BH3 on 1 ML H-capped Si(111) (one H atop each top Si), molecular adsorbate, areal density 0.87 nm⁻²; ωB97M-V//r²SCAN+rVV10 (remark: not checked against measurements; counts from the monomer, though the vapour can be largely dimers); adsorption energy, negative when adsorption is favourable -0.65 eV
atomic O adsorbed on hydroxylated bixbyite In2O3(111), with 3.4 bridging OH per nm², 0.56/nm² coverage; rev-vdW-DF2//r²SCAN+rVV10 (remark: not checked against measurements; a bond of the surface opens); adsorption energy, negative when adsorption is favourable -2.45 eV; E_ad referenced to 0.5 O2 0.63 eV
TiCp2Me2 adsorbed on α-cristobalite SiO2(101) with 4.9 single silanols per nm², molecular adsorbate, areal density 0.61 nm⁻²; RPBE-D3//r²SCAN+rVV10 (remark: the same calculation in r2SCAN+rVV10 missed its lab check); adsorption energy, negative when adsorption is favourable -0.72 eV
trisilylamine adsorbed on fluorinated monoclinic HfO2(001), with 7.6 bridging F per nm², molecular adsorbate, areal density 0.95 nm⁻²; HSE06-D3//r²SCAN+rVV10 (remark: not checked against measurements; one of several forms of this termination; the surface is metastable, as it has a lower form; at best metastable, as a reacted form is lower in r2SCAN+rVV10); adsorption energy, negative when adsorption is favourable -1.15 eV
NH3 adsorbed on bare β-Ga2O3(010), coverage 0.73 per nm², intact; ωB97M-V//r²SCAN+rVV10 (remark: the surface is metastable, as it has a lower form); adsorption energy, negative when adsorption is favourable -1.96 eV
BCl3 on freestanding 1L-MoS2, molecular adsorbate, areal density 0.72 nm⁻²; HSE06-D3//r²SCAN+rVV10 (remark: not checked against measurements); adsorption energy, negative when adsorption is favourable -0.54 eV
benzotriazole adsorbed on hydroxylated anatase TiO2(001), with 4.7 terminal OH per nm², molecular adsorbate, areal density 0.78 nm⁻²; HSE06-D3//r²SCAN+rVV10 (remark: not checked against measurements; the real surface's reconstruction is left out); adsorption energy, negative when adsorption is favourable -1.17 eV
AlH(CH3)Cl adsorbed on Al-terminated γ-TiAl(110); RPBE//rev-vdW-DF2 (remark: the same calculation in rev-vdW-DF2 missed its lab check); surface binding energy of the adsorbate, E_b (negative if bound) -1.19 eV; formation energy taking Al(s), CH4(g), HCl(g) and H2(g) as the reference states -1.18 eV
RuO4 adsorbed on bare TiN(100), coverage 0.86 per nm², intact; RPA@PBEsol//r²SCAN+rVV10 (remark: not checked against measurements; the RPA's k-mesh may be too coarse; partly dissociated, with a bond stretched by over 18%); adsorption energy, negative when adsorption is favourable -8.14 eV
Al(CH3)3 adsorbed on the bare ZrN(100) surface, molecular adsorbate, areal density 0.73 nm⁻²; rev-vdW-DF2 (remark: the same calculation in r2SCAN+rVV10 missed its lab check; counts from the monomer, though the vapour can be largely dimers); adsorption energy, negative when adsorption is favourable -2.22 eV
adsorbed TiCl4 on a bare β-Mo2N (001) surface, molecular adsorbate, areal density 0.69 nm⁻²; rev-vdW-DF2 (remark: the same calculation in r2SCAN+rVV10 missed its lab check; the surface is metastable, as it has a lower form); adsorption energy, negative when adsorption is favourable -4.14 eV
2,4-pentanedione (enol form) adsorbed on the bare (110) surface of In0.5Ga0.5As, molecular adsorbate, areal density 0.69 nm⁻²; RPBE-D3//r²SCAN+rVV10 (remark: the same calculation in r2SCAN+rVV10 missed its lab check; the alloy is an ordered stand-in); adsorption energy, negative when adsorption is favourable -0.71 eV
SiHF3 adsorbed on Si-terminated IrSi(011) (axes b < a < c); RPBE//rev-vdW-DF2 (remark: the same calculation in rev-vdW-DF2 missed its lab check); surface binding energy of the adsorbate, E_b (negative if bound) 0.11 eV; formation energy taking HF(g), SiH4(g) and H2(g) as reference states -3.41 eV
Al(EtCp) adsorbed on Al/Ni-terminated NiAl(110); rev-vdW-DF2 (remark: this method missed its lab check); surface binding energy of the adsorbate, E_b (negative if bound) -2.55 eV; formation energy with Al(s), CH4(g) and H2(g) as reference states 5.31 eV
BCl3 adsorbed on Si0.5Ge0.5(100)-(2×1), with one H on each dimer atom, coverage 0.82 per nm², intact; r²SCAN+rVV10 (remark: not checked against measurements; one random arrangement of the alloy); adsorption energy, negative when adsorption is favourable -0.29 eV
Al(C2H5)3 adsorbed on Al-terminated θ-CuAl2(001) precovered with 1.1 acac per nm², 1.83 nm² cell, acac: acetylacetonate; optB88-vdW//rev-vdW-DF2 (remark: the same calculation in rev-vdW-DF2 missed its lab check on clean surfaces; the surface itself rearranges; it may split as it lands); surface binding energy of the adsorbate, E_b (negative if bound) -1.58 eV